Calculated properties

Task: estimate the r²SCAN result for Cr on Hf's site in monoclinic HfO2 [P21/c] (charge -1, 3 unpaired electrons).
Answer: d(Cr–O) to the closest O atom 1.92 Å, Cr–O stretching force constant for the nearest O atom 7.6 eV/Å², separation of chromium from its 2nd nearest neighbouring oxygen atom 1.95 Å, k_stretch(Cr–O) for the 2nd closest O atom to Cr 6.7 eV/Å², distance between Cr and its 3rd closest O neighbor 2.03 Å and Cr–O stretching force constant for the 3rd nearest O atom 2.3 eV/Å²